At the LDA level, Ca₆As₃Br₂Cl [P31m, no. 157] shows a me* of 0.28 m0.

According to rSCAN, GaAlPSb [R3m, no. 160] has a me* of 0.31 m0.

At the PBE+D3 level, a 2D sheet of GaTeCl [Pnnm, no. 58] (1L) shows a me* of 0.31 m0.

According to PBEsol, ScInAl₂O₆ [R3, no. 146] has a me* of 0.39 m0.

At the r²SCAN+D3(BJ)-ATM level, Sn₂SiGeO₈ [P1, no. 1] shows a me* of 0.51 m0.

At the vdW-DF2 level, InGaSe2 [Cm] shows a me* of 0.07 m0.

At the PBEsol level, BaSr2TiMoO8 [R3m] (remark: doubtful) shows a me* of 3.44 m0.

At the PBE level, Cs2Al2S3O [R-3m] shows a me* of 0.32 m0.

At the r²SCAN+D3(BJ) level, a 2D sheet of gallium(II) sulfide (GaS) [P-6m2, no. 187] (number of layers: 2) shows a me* of 0.50 m0.

At the rev-vdW-DF2 level, a 2D sheet of HfPt₃Se₄Te₄ [P3m1, no. 156] (1L) shows a me* of 0.21 m0.

According to PBE, Sc₃InGaN₅ [Cm, no. 8] has a me* of 0.46 m0.

At the PBEsol level, Ga₃PAsSb [Imm2, no. 44] (remark: doubtful: the gap is so narrow that the bands may be inverted) shows a me* of 0.03 m0.

At the PBE+D4 level, AlGaTeSe [P3m1, no. 156] shows a me* of 0.11 m0.

According to r²SCAN, InGa₂Sb₃ [Cm, no. 8] (remark: doubtful: the gap is so narrow that the bands may be inverted) has a me* of 0.02 m0.

According to PBEsol, Rb₂Pb₂Cl₃IBr₂ [Pmm2, no. 25] has a me* of 0.23 m0.

According to rVV10, a 2D sheet of Mo₂S₃Se [Pm, no. 6] (1L) has a me* of 0.52 m0.

At the LAK level, Ge₂HfSi₃N₈ [Pm, no. 6] shows a me* of 0.45 m0.

According to r²SCAN, KRbHfCl₆ [F-43m, no. 216] (remark: doubtful) has a me* of 1.60 m0.

According to PBEsol, a sheet of BiSb3S2Te4 has a me* of 0.09 m0.

At the r²SCAN level, Li4CdP2 [R-3m] shows a me* of 0.54 m0.

According to PBEsol, BaSrZrSnO₆ [Pmmm, no. 47] has a me* of 0.40 m0.

At the r²SCAN+rVV10 level, SnBiSbTe₄ [P2₁/m, no. 11] shows a me* of 0.13 m0.

According to r²SCAN, a 2D sheet of gallium(II) selenide (GaSe) [C2/m, no. 12] (number of layers: 2) has a me* of 0.33 m0.

At the r²SCAN+D4 level, In₄GaBP₃As₃ [Cm, no. 8] (remark: doubtful) shows a me* of 0.07 m0.